Computed values

* Sn8AuAg (C222): PBEsol V/N 24.9 Å^3/atom
* SnSeS4 (P2/m), at 4 GPa: rVV10 calculated minimum direct band gap 1.155 eV
* Sn2HgMgAs4 (I-4): PBEsol V/N 27.8 Å^3/atom
* TlYSe2 (R-3m): r2SCAN a 4.170 Å, cell length c 23.23 Å, calculated density 6.426 g/cm3, avg. NN distance rNN 2.991 Å; vs measured: a = 4.2, c = 23.26 Å (α-NaFeO2 type); TlYSe2 (monoclinic): density 6.34 g/cm³ (X-ray)